formula & case & theory & average distance between the defect B atom and 4 neighboring N atoms [Å] \\
\hline
AlN & $\mathrm{B_{Al}}$, trigonal C_3v center, charge q = 0 & HSE06 at r2SCAN's lattice & 1.672 \\